r2SCAN gives rhombohedral PtAuAg2 in R-3m ([0001] axis strained uniaxially by +1.2%) a lattice parameter a of 2.831 Å, a unit-cell edge length c of 28.98 Å, a crystallographic density D_x of 15.05 g/cm^3, an average nearest-neighbour interatomic distance of 2.831 Å, a minimum first-shell distance around Ag of 2.831 Å and a distance from Ag to its farthest first-shell neighbor of 2.962 Å. PBEsol predicts that Ag3Cu in Pmmn has an enthalpy of formation of 0.08 eV atom⁻¹.